First-principles data

| crystal | space group | case | functional | remark | result |
|---|---|---|---|---|---|
| tetragonal Lu-Sn compound Lu$_{11}$Sn$_{10}$ | I4/mmm, #139 | - | r2SCAN, for the best-conducting or the mean polarisation | above a zero of ε1 at 0.41 eV that is too damped to count | energy of the lowest plasmon for the best-conducting or the mean polarisation 14.46 eV |
| rhombohedral Ti-Re-Al compound Ti$_{5}$Re$_{4}$Al | R-3m, #166 | - | DFT-r2SCAN | - | density 11.11 g/cm³; energy above competing phases 17 meV/atom; cohesive energy 6.21 eV/atom; states at Fermi level 0.72 per eV per atom |
| tetragonal CuHg$_{2}$GaTe$_{4}$ (copper mercury gallium telluride) | I-42m, #121 | - | r2SCAN+rVV10 | - | net magnetic moment 0.00 μB/atom |
| orthorhombic ScGaS$_{3}$ (scandium gallium sulfide) | Cmc2$_{1}$, #36 | (010) surface | r2SCAN+rVV10 | - | surface energy 0.13 J/m2 |
| monoclinic CuIn$_{5}$Te$_{8}$ (copper indium telluride) | C2, #5 | - | r2SCAN+rVV10 | - | bulk modulus 30 GPa |
| cubic Cd4 O1 S3 | P-43m, #215 | - | DFT-HSE06 | - | lattice thermal conductivity along a at 300 K by the Boltzmann equation in HSE06 8.02 W/(m K); lattice thermal conductivity along b at 300 K by the Boltzmann equation in HSE06 8.02 W/(m K); lattice thermal conductivity along c at 300 K by the Boltzmann equation in HSE06 8.02 W/(m K); free path beyond which half of the heat is carried at 300 K by the Boltzmann equation in HSE06 96.9 nm; mean lattice thermal conductivity with one isotope of each element at 300 K by the Boltzmann equation in HSE06 8.27 W/(m K); share of the heat-carrying phonons' scattering that is by four-phonon collisions at 300 K by the Boltzmann equation in HSE06 24.3 % |
| monoclinic Mn$_{3}$Ga$_{2}$O$_{8}$ (manganese gallium oxide) | C2/m, #12 | - | r2SCAN+U | the magnetic order is undecided | largest atomic moment 3.35 μB; magnetisation 0.93 T; lead of parallel spins over the best other order 1 meV per magnetic atom |
| monoclinic magnesium chromate (MgCrO$_{4}$) | C2/m, #12 | - | DFT-HSE06 | - | net magnetic moment 0.00 μB/atom |